Simulation summary

Within r2SCAN+rVV10, the reaction MoCl5 → MoCl4* + Cl* at a full inhibitor layer of butylphosphonic acid (bound by BuPO3H2 → PC4H10O3* + ½ H2; 5.6 per nm²), less one molecule per cell, on clean TiN(100) surface (simulation cell cross-section 1.78 nm²) (remark: an unconfirmed saddle) is found to have a Mo–Cl distance between the reacting atoms in the transition state of 3.62 angstrom and a Cl–Ti distance between the reacting atoms in the transition state of 4.55 angstrom.
The reaction MoCl5 → MoCl4* + Cl* at a full inhibitor layer of dichlorodimethylsilane (bound by SiMe2Cl2 → SiC2H6* + 2 Cl*; 2.0 per nm²) on bare tungsten(110) (simulation cell cross-section 1.48 nm²) was studied in r2SCAN+rVV10 (remark: an unconfirmed saddle; the inhibitors move aside, over an unknown barrier), where its Mo–Cl distance between the reacting atoms in the transition state equals 2.72 angstrom, its Mo–W distance between the reacting atoms in the transition state equals 2.80 angstrom and its Cl–W distance between the reacting atoms in the transition state equals 2.46 angstrom.